Computed values

Cr on In's site in zinc-blende InP in F-43m (net spin 2 μB at charge +1 and 3 μB at charge 0) was studied in DFT (r2SCAN) (remark: may be a broken-symmetry spin state), where its ΔQ (+1/0) equals 2.35 amu^½ Å and its largest single-atom relaxation between charge states +1 and 0 equals 0.15 Å.

Within DD-r2SCAN, Cd on Mg's site in MgO in Fm-3m (net spin 1 μB at charge +1 and 0 μB at charge 0) is found to have a ΔQ (+1/0) of 1.02 amu^½ Å and a largest single-atom relaxation between charge states +1 and 0 of 0.08 Å.

A Fe dopant on a La site in hexagonal La₂O₃ (overall spin moment 7 μB when the defect charge is +2, 6 μB when it is +1) was studied in hybrid DFT (HSE06), where its ΔQ (+2/+1) equals 6.11 amu^½ Å and its largest single-atom relaxation between charge states +2 and +1 equals 0.75 Å.

Within DFT (r2SCAN), a P–C defect pair (P_{Si}–C_{Si}) in 4H-SiC (on two quasi-cubic Si lattice sites, total spin moment 0 μB in the +1 charge state and 1 μB in the 0 charge state) (remark: one charge is never the lowest (negative U)) is found to have a ΔQ (+1/0) of 2.68 amu^½ Å and a largest single-atom relaxation between charge states +1 and 0 of 0.49 Å.

Within DD-r2SCAN, a vacancy–Ca defect pair (V_{Ga}–Ca_{Ga}) in wurtzite GaN (spin-polarized, total moment 1 μB at charge state -1 and 2 μB at charge state -2, not the lowest-energy structure but a metastable one at charge state -2) (remark: one charge is never the lowest (negative U); the pair isn't bound at some charges) is found to have a ΔQ (-1/-2) of 3.24 amu^½ Å and a largest single-atom relaxation between charge states -1 and -2 of 0.32 Å.

Within DFT (r2SCAN), a Fe dopant on a Ti site in anatase TiO₂ in No. 141 (overall spin moment 5 μB when the defect charge is -1, 4 μB when it is -2) (remark: one charge would lose its carrier to a band; depends on the cell's size) is found to have a ΔQ (-1/-2) of 0.35 amu^½ Å and a largest single-atom relaxation between charge states -1 and -2 of 0.02 Å.

Mn on Y's site in cubic Y2O3 in Ia-3 (on the Y site with 6 O neighbours at a mean 2.28 Å, net spin 4 μB at charge 0 and 5 μB at charge -1) was studied in DFT (r2SCAN), where its ΔQ (0/-1) equals 2.93 amu^½ Å and its largest single-atom relaxation between charge states 0 and -1 equals 0.28 Å.

Within DD-r2SCAN, an As dopant on a Ga site in zinc blende GaP (overall spin moment 0 μB when the defect charge is 0, 1 μB when it is -1) is found to have a ΔQ (0/-1) of 5.05 amu^½ Å and a largest single-atom relaxation between charge states 0 and -1 of 0.54 Å.